rev-vdW-DF2 predicts that Ti3Te2 (No. 139) (remark: doubtful: it includes the strain energy of another functional's geometry) has an energy of formation of -0.52 eV/atom.
HSE06+D3(BJ) gives V2Se2BrCl (Pm) a largest spin moment on one atom of 2.030 μB.
GFN1-xTB (tight binding) gives Ga3Al2As4Sb (R3m) a volume of 23.9 Å³/atom.
BEEF-vdW gives PtTi2 (No. 139) a volume of 16.2 Å³/atom.